DFT results

r²SCAN run on Ba4N12Te (space group R-3) finished: N(EF) = 0.42 per eV per atom
r²SCAN run on ZrNi5Si (space group P4/mmm, No. 123) finished: N(EF) = 0.28 per eV per atom